## rutile GeO2 (P42/mnm), Ga replacing Ge neighboring Al replacing Ge, charge -1, spin 1/2, about Cs symmetry, nucleus: Ge with 6 O at 1.83 to 1.95 Å, 1.95 Å from the atom with the most spin
HSE06 results
remark: the isotropic part lacks core polarization
⁷³Ge Fermi contact hyperfine interaction: 8.49 MHz
⁷³Ge dipolar hyperfine constant T (A∥ = a_iso + 2T): 0.30 MHz

## diamond-cubic Ge (Fd-3m), Bi on Ge's site next to C on Ge's site, at the measured lattice, charge 0, spin 1/2, about C3v symmetry, nucleus: Ge with 4 Ge at 2.45 to 2.46 Å, 5.88 Å from the atom with the most spin, mean of 3 alike
HSE06 results
remark: the isotropic part lacks core polarization
⁷³Ge Fermi contact hyperfine interaction: -7.42 MHz
⁷³Ge dipolar hyperfine constant T (A∥ = a_iso + 2T): -0.40 MHz